| formula | case | functional | remark | result |
|---|---|---|---|---|
| TiN(100) (clean surface) | dicobalt hexacarbonyl tert-butylacetylene adsorbed on a full inhibitor layer of aniline (bound by aniline → C6H6N* + ½ H2; 4.5 per nm²), less one molecule per cell,, 1.78 nm² cell, gas at 10 Pa | transition-state theory on rev-vdW-DF2//r2SCAN+rVV10 | not checked against measurements; with estimated vibrations | log10 of the equilibrium fractional coverage by the intact molecule at 250 °C, ignoring reactions -9.0 |
| bare W(110) surface | tetrakis(dimethylamido)hafnium adsorbed on a full inhibitor layer of 1-hexene (bound by BuCHCH2 → C6H11* + ½ H2; 3.4 per nm²), less one molecule per cell,, 1.48 nm² cell | r2SCAN+rVV10 | - | nearest-neighbour distance from the molecule's H to surface W 2.58 angstrom; h(Hf) of the precursor above the uppermost heavy atom of the unperturbed layer 0.8 angstrom; Bader charge of the adsorbate -0.02 e |